At the DFT (r2SCAN) level, Sc3Ga2N5 (I-4m2) (-1.2% biaxial strain in the (001) plane) shows an average volume per atom of 13.1 Å^3/atom. According to DFT (PBEsol), CrRhNi$_6$ (Fmmm, No. 69) has an average volume per atom of 10.9 Å^3/atom.